Computed values

| Formula | Case | Theory | Remark | Result |
|---|---|---|---|---|
| W-site Ta in amorphous Ru46W28N26 | averaged over sites | RPBE on r²SCAN geometries | not checked against measurements; a learned potential made the glass; only 2 sites gave a value; sites were chosen for an easy hop of the host's atom | binding energy with an adjacent tungsten vacancy, positive when binding is favorable -0.11 eV; jump barrier into an adjacent tungsten vacancy 1.12 eV; relative activation energy for vacancy hopping vs W (barrier difference less binding) -0.07 eV |
| W-site Nb in amorphous WSi2 | averaged over sites | r2SCAN meta-GGA | not checked against measurements; a learned potential made the glass; sites were chosen for an easy hop of the host's atom | binding energy with an adjacent tungsten vacancy, positive when binding is favorable -0.08 eV; jump barrier into an adjacent tungsten vacancy 1.63 eV; relative activation energy for vacancy hopping vs W (barrier difference less binding) -0.64 eV |
| W-site In in amorphous W2C | averaged over sites | PBEsol on r²SCAN geometries | not checked against measurements; a learned potential made the glass; only 1 site gave a value; sites were chosen for an easy hop of the host's atom | binding energy with an adjacent tungsten vacancy, positive when binding is favorable -0.38 eV; jump barrier into an adjacent tungsten vacancy 0.61 eV; relative activation energy for vacancy hopping vs W (barrier difference less binding) 0.03 eV |
| W-site Sb in amorphous WSi2 | averaged over sites | RPBE on r²SCAN geometries | not checked against measurements; a learned potential made the glass; some hops differ from the host atom's; sites were chosen for an easy hop of the host's atom | binding energy with an adjacent tungsten vacancy, positive when binding is favorable 0.93 eV; relative activation energy for vacancy hopping vs W (barrier difference less binding) -2.12 eV |